Simulation summary

formula	symmetry	system	functional	remark	formation energy [eV]
Nb3SiN	Cmcm	neutral N vacancy, 30-atom cell, from the pure elements	PET-OMat-S (machine-learned potential)	-	2.15
Sc4NiCu2Ga	R-3m	neutral Ga vacancy, 32-atom cell, from the pure elements	hybrid DFT (HSE06)	doubtful: it includes the strain energy of another functional's geometry	2.11
Ca2RhIn3	P63/mmc	neutral Ca vacancy, 36-atom cell, from the pure elements	r²SCAN+SOC	doubtful: it includes the strain energy of another functional's geometry	2.20
La$_2$AuGa$_7$	P-4m2	neutral $\mathrm{C_{i}}$ center, 30-atom supercell, referenced to the pure elements	SOGGA	doubtful: it includes the strain energy of another functional's geometry	2.42
Nb6Mn5Ru	Immm	neutral Nb vacancy (next to 6 Mn, 6 Nb and 2 Ru), 24-atom cell, from the pure elements	DFT (r2SCAN)	-	3.49
Ti$_2$WAl	Fm-3m	neutral $\mathrm{W_{Al}}$ center, 32-atom supercell, referenced to the pure elements	TM	doubtful: it includes the strain energy of another functional's geometry	1.44
Pt2S3	R-3m	neutral Pt vacancy (3-fold site), 40-atom cell, Pt-rich	PET-OMAD-S (machine-learned potential)	doubtful: it includes the strain energy of another functional's geometry	2.42
MgPbSSe	P2/m	neutral Pb-on-S antisite, 32-atom cell, from the pure elements	DFT (PBEsol)	-	3.66
YSc2Al	P4/mmm	neutral Al-on-Y antisite, 32-atom cell, from the pure elements	BEEF-vdW	-	-0.09
Sn2Si5C6Ge	P1	neutral Ge interstitial, 28-atom cell, from the pure elements	r²SCAN+D3(BJ)	doubtful: it includes the strain energy of another functional's geometry	5.68
TlSbTeO$_6$	P312	neutral $\mathrm{V_{O}}$ center, 27-atom supercell, referenced to the pure elements	DFT (PBEsol)	-	2.55
Rb$_2$Pt$_3$S$_4$	Fmmm	neutral $\mathrm{S_{i}}$ center, 36-atom supercell, referenced to the pure elements	MACE-MPA-0 (machine-learned potential)	doubtful: it relaxed to a cell whose proportions differ from the given one's by over 8%	0.41
Mo$_5$CuAl$_2$	P-4m2	neutral $\mathrm{V_{Mo}}$ center (next to 4 Al, 2 Cu and 8 Mo), 32-atom supercell, referenced to the pure elements	BEEF-vdW	doubtful: it includes the strain energy of another functional's geometry	1.90
Sc$_3$Rh$_2$Ag	P4/mmm	neutral $\mathrm{V_{Sc}}$ center (13-fold site), 24-atom supercell, referenced to the pure elements	BLYP	doubtful: it includes the strain energy of another functional's geometry	1.50
In$_4$Ga$_3$As$_7$	P1	neutral $\mathrm{As_{Ga}}$ center (site 2 of 3), 28-atom supercell, referenced to the pure elements	MACE-MPA-0 (machine-learned potential)	-	1.53
BaCrP$_2$O$_7$	P-1	neutral $\mathrm{V_{O}}$ center (site 6 of 7), 44-atom supercell, referenced to the pure elements	hybrid DFT (HSE06)	-	4.77